DFT results

crystal	system	method	remark	mean nearest-neighbor distance of Si [Å]	displacement of Si from the lattice site [Å]	mean nearest-neighbor distance of the replaced atom in the undoped host [Å]
Si-substituted AlSb (F-43m, 1.56% Si occupancy on the Sb site, 2.7×10²⁰ cm⁻³)	periodic array of neutral dopants, at the undoped r2SCAN+rVV10 lattice, site symmetry -43m	r2SCAN	not checked against measurements	2.453	0.00	2.667